DFT results

Q: What does HSEsol give for Mg3InLa2PtLi (Cm, No. 8) (remark: doubtful: it includes the strain energy of another functional's geometry)?
A: The enthalpy of mixing ΔH_mix from the Amm2 end members Mg4La2PtLi and In4La2PtLi is -11.84 meV per atom.